Q: What does RPBE//rev-vdW-DF2 give for the reaction C2H5* → CH3* + CH2* on Co/Si-terminated CoSi(100) (remark: not checked against measurements)?
A: The reaction energy at infinite separation of the adsorbed species is 0.32 eV.

Q: What does rev-vdW-DF2 give for the reaction SiHCl3* → SiHCl2* + Cl* on Ru/Si-terminated CsCl-type RuSi(110) (remark: not checked against measurements)?
A: The reaction energy at infinite separation of the adsorbed species is -1.06 eV.

Q: What does rev-vdW-DF2 give for the decomposition of surface-bound C2H6 to 2 surface-bound CH3 fragments on the Cu(111) facet (remark: not checked against measurements)?
A: The reaction energy at infinite separation of the adsorbed species is 1.14 eV.

Task: estimate the r2SCAN+rVV10//rev-vdW-DF2 result for the cyclo[CH2CH2CH2CH2CH2CH](a) → cyclo[CH2CH2CH2CH2CHCH](a) + H(a) step on an Al3Ti(110) slab with Al termination (remark: not checked against measurements).
Answer: reaction energy at infinite separation of the adsorbed species 0.38 eV

Task: estimate the rev-vdW-DF2 result for C2H2* → 2 CH* on C-precovered Rh(111) (4.0 C/nm²) (A = 1.01 nm²) (remark: not checked against measurements).
Answer: reaction energy at infinite separation of the adsorbed species -0.19 eV

Q: What does r2SCAN+rVV10 give for the reaction O-H* + HfCp2Me2 → O-Hf(C5H5)2Me* + CH4 (HfCp2Me2 = bis(cyclopentadienyl)dimethylhafnium) on β-Si3N4(0001) with 6.0 OH/nm² and 6.0 NH/nm² (supercell area of 1.50 nm²) (remark: not checked against measurements; the slab has a lower form)?
A: The final-state energy with products adsorbed, relative to reactants at infinite separation is -2.64 eV, the overall energy change of reaction from isolated reactants to isolated products is -2.44 eV and the energy cost of desorbing the volatile by-product is 0.20 eV.

Q: What does r2SCAN+rVV10//rev-vdW-DF2 give for the reaction TaCp(CO)4* → Ta(cyclo[CCHCHCHCH])(CO)4* + H* on Si-terminated TaSi2(10-12) (remark: this method puts whole depositions too far uphill; the surface itself rearranges)?
A: The reaction energy at infinite separation of the adsorbed species is -0.63 eV.

Q: What does RPBE//rev-vdW-DF2 give for the reaction HN(CH3)2* → N(CH3)2* + H* on Mo(321) (remark: not checked against measurements)?
A: The reaction energy at infinite separation of the adsorbed species is -1.09 eV.

Q: What does r2SCAN+rVV10//rev-vdW-DF2 give for N2H4* dissociation to NH2NH* and H* on the PhEt-covered Ru(0001) surface (1.3 PhEt/nm²) (1.59 nm² cell, PhEt: ethylbenzene) (remark: not checked against measurements)?
A: The reaction energy at infinite separation of the adsorbed species is -0.84 eV.

Q: What does rev-vdW-DF2 give for breakdown of CH2C already adsorbed on Hf/N-terminated HfN(100) into CH2* and adsorbed C (remark: not checked against measurements; the program warned about an electronic state)?
A: The reaction energy at infinite separation of the adsorbed species is 0.68 eV.

Q: What does rev-vdW-DF2//r2SCAN+rVV10 give for the etch step (*CH2)(*O)2SiF + CH3F(g) → (*O)2SiF2 + *CH2(CH3) (CH3F breaking the Si-C back bond; CH2 in place of one of the site's O neighbours) on α-cristobalite SiO2(101) with 4.9 single Si-OH groups per nm² (cell area 1.63 nm²) (remark: not checked against measurements; the product probably lies well above its usual form)?
A: The energy of the product relative to the separated reactants is -0.77 eV.

Q: What does r2SCAN+rVV10//rev-vdW-DF2 give for WO(OH)Cl2(a) → WOCl2(a) + OH(a) at the Si-terminated WSi2(112) surface, tetragonal polymorph (remark: this method puts whole depositions too far uphill; the surface itself rearranges)?
A: The reaction energy at infinite separation of the adsorbed species is -0.83 eV.

Q: What does HSE06-D3(BJ)//r2SCAN+rVV10 give for the reaction O-H* + HfCl4 → O-HfCl3* + HCl at a full inhibitor layer of aniline (bound by aniline + OH* → C6H6N* + H2O; 4.3 per nm²), less one molecule per cell, on a-InGaZnO4 with an OH site density of 6.9 sites/nm² (supercell area of 1.16 nm²) (remark: not checked against measurements; one patch of a glass that a learned potential made; the slab has a lower form)?
A: The overall energy change of reaction from isolated reactants to isolated products is -0.44 eV.

Task: estimate the RPBE//rev-vdW-DF2 result for the elementary step acacH* → acac* + H* on the (0001) surface of cobalt (Hacac: acetylacetone (enol), acac: acetylacetonate) (remark: not checked against measurements).
Answer: reaction energy at infinite separation of the adsorbed species -0.60 eV

Q: What does optB88-vdW//rev-vdW-DF2 give for CH3NH(ads) → CH2NH(ads) + H(ads) on Si-terminated Mo3Si(110) (remark: not checked against measurements)?
A: The reaction energy at infinite separation of the adsorbed species is 0.73 eV.

Q: What does ωB97M-V//r2SCAN+rVV10 give for the reaction [C6H6N]* + HfCl4 → Cl* + [C6H6N]HfCl3 at a full inhibitor layer of aniline (bound by aniline + OH* → C6H6N* + H2O; 4.2 per nm²) on a-HfO2 with an OH site density of 6.7 sites/nm² (supercell area of 1.19 nm²) (remark: not checked against measurements; one patch of a glass that a learned potential made)?
A: The final-state energy with products adsorbed, relative to reactants at infinite separation is -1.05 eV and the overall energy change of reaction from isolated reactants to isolated products is 0.04 eV.

Q: What does HSE06-D3(BJ)//r2SCAN+rVV10 give for the reaction Ru(chd)(CO)3 → Ru(chd)(CO)2* + CO (Ru(chd)(CO)3 = tricarbonyl(1,3-cyclohexadiene)ruthenium) on Si(100) (2×1) reconstructed surface with every dimer atom capped by one H (supercell area of 1.18 nm²) (remark: not checked against measurements)?
A: The final-state energy with products adsorbed, relative to reactants at infinite separation is 0.06 eV, the overall energy change of reaction from isolated reactants to isolated products is 0.24 eV and the energy cost of desorbing the volatile by-product is 0.18 eV.

Task: estimate the optB88-vdW//rev-vdW-DF2 result for the reaction HMe-amd* → Me-amd* + H* on Al-terminated RuAl(100) (HMe-amd: N,N'-dimethylacetamidine, Me-amd: N,N'-dimethylacetamidinate) (remark: not checked against measurements).
Answer: reaction energy at infinite separation of the adsorbed species -0.75 eV

Task: estimate the RPBE//rev-vdW-DF2 result for the loss of one H atom from adsorbed Ti(NH)F2 to the N/Ti-terminated TiN(100) surface, leaving TiNF2* and H* (remark: this method puts whole depositions too far uphill).
Answer: reaction energy at infinite separation of the adsorbed species 0.84 eV

Task: estimate the RPBE//r2SCAN+rVV10 result for the etch step *AlCl + *Cl → AlCl2(g) (the Al is an adatom, and takes Cl from the terrace) on Cl-covered NiAl(110) (4.3 Cl/nm² on the terrace) (cell area 0.92 nm²) (remark: not checked against measurements; the open-shell product is less sure).
Answer: energy change of reaction through to fully separated products 1.81 eV and energy of the desorbed gaseous product relative to its adsorbed state 2.33 eV

Q: What does r2SCAN+rVV10 give for the reaction Hf(NMe2)4 → Hf(NMe2)3* + NMe2* (dissociative adsorption) on bare rutile TiO2(110) (surface supercell of 1.15 nm²) (remark: not checked against measurements; sensitive to the slab's thickness)?
A: The E(product) − E(separated reactants) is -3.11 eV and the reaction energy at the most stable site found, from separated reactants to product is -4.23 eV.

Q: What does r2SCAN+rVV10 give for the reaction Si-O + HBr → Si-Br + H-O of one molecule with one Si-O bond in organosilicate glass (SiCOH) with one methyl group to each Si (modelled as Si22C22O33H66) (at one 1.63 Å bond picked as typical, with the attacked Si bonded to 3 O and 1 C, and the leaving O to 2 Si at an angle of 130° to the bond) (remark: this method missed its lab check on reaction energies; the glass is a bond-switching model)?
A: The net reaction energy E_rxn (reference: molecule in vacuum and empty glass matrix, negative values favorable) is 0.39 eV.

Task: estimate the HSE06-D3(BJ)//r2SCAN+rVV10 result for the reaction H* + H* → H2(g) (recombinative desorption) at the two atoms of one dimer (Si-H and Si-H) on otherwise clean Si(001)-2×1, with one Ga atom just under the site (2.36 nm² cell) (remark: not checked against measurements).
Answer: net reaction energy to the desorbed, separated products 2.05 eV, reaction energy with products still adsorbed 1.95 eV and energy needed to release the adsorbed product into the gas phase 0.09 eV

Task: estimate the r2SCAN+rVV10//rev-vdW-DF2 result for Ti(CH3)F3* → TiF3* + CH3* on Al-terminated γ-TiAl(110) (remark: this method puts whole depositions too far uphill; the energy of spin polarization is rev-vdW-DF2's; the slab's lower magnetic state isn't used).
Answer: reaction energy at infinite separation of the adsorbed species 0.84 eV

Task: estimate the r2SCAN+rVV10//rev-vdW-DF2 result for the reaction SiH2Cl2* → SiH2Cl* + Cl* on Si-terminated C49-TiSi2(021) (axes a < c < b) (remark: not checked against measurements).
Answer: reaction energy at infinite separation of the adsorbed species -1.44 eV

Q: What does RPBE//rev-vdW-DF2 give for the reaction AlH(N(CH3)3)* → Al(N(CH3)3)* + H* on Al-terminated θ-CuAl2(001) (remark: this method puts whole depositions too far uphill)?
A: The reaction energy at infinite separation of the adsorbed species is 0.04 eV.

Task: estimate the r2SCAN+rVV10//rev-vdW-DF2 result for the loss of one F atom from adsorbed PF2 to the Al/Ir-terminated IrAl(110) surface, leaving PF* and F* (remark: not checked against measurements; an adsorbate has partly split).
Answer: reaction energy at infinite separation of the adsorbed species 0.53 eV

Q: What does r2SCAN on r2SCAN+rVV10 geometries give for the reaction Si-O + HF → Si-F + H-O of one molecule with one Si-O bond in amorphous SiOCN (hydrogen content 11 at.%, cell composition Si40O40N18C10H14) (for one representative 1.62 Å Si–O bond, attacked Si coordinated by 3 O and 1 N, leaving O by 2 Si, Si–O–Si angle 120°) (remark: the same calculation in r2SCAN+rVV10 missed its lab check on reaction energies; the glass is a bond-switching model; the attacked bond doesn't fully break)?
A: The net reaction energy E_rxn (reference: molecule in vacuum and empty glass matrix, negative values favorable) is 0.70 eV.

Q: What does PBE0-D3(BJ) on r2SCAN+rVV10 geometries give for the reaction Si-CH3 + H2 → Si-H + CH4 of one molecule with one Si-CH3 bond in Si40C44H60 model of a-SiC:H at 42 at% H (at one 1.88 Å bond picked for a low transition state and for a low product, with the attacked Si bonded to 2 C and 2 Si, and the leaving C to 3 H and 1 Si at angles of 108°, 109° and 114° to the bond) (remark: the same calculation in r2SCAN+rVV10 missed its lab check on reaction energies; the glass is a bond-switching model)?
A: The E(reacted glass) + E(gas-phase by-product) − E(pristine glass) − E(gas-phase reactant) is -0.47 eV.

Task: estimate the r2SCAN+rVV10//rev-vdW-DF2 result for the reaction SiBr* → Br* + Si* on Si-terminated hexagonal MoSi2(10-11) (remark: not checked against measurements; the surface itself rearranges).
Answer: reaction energy at infinite separation of the adsorbed species -0.39 eV

Q: What does r2SCAN+rVV10//rev-vdW-DF2 give for the reaction Mo(NH3)Br2* → Mo(NH3)Br* + Br* on Mo/N-terminated β-Mo2N(001) (remark: this method puts whole depositions too far uphill)?
A: The reaction energy at infinite separation of the adsorbed species is 0.18 eV.

Q: What does HSE06-D3(BJ)//r2SCAN+rVV10 give for the reaction O-H* + InCl3 → O-InCl2* + HCl (first ligand exchange) on hydroxylated rutile SnO2(110) with 4.7 on-top OH and 4.7 bridging OH per square nanometre (surface supercell of 1.29 nm²) (remark: not checked against measurements; other bonds change too; sensitive to the slab's thickness)?
A: The reaction energy after desorption of the gaseous product, relative to the separated reactants is -0.63 eV, the reaction energy from separated reactants to adsorbed products, before desorption is -0.88 eV and the energy needed to release the adsorbed product into the gas phase is 0.25 eV.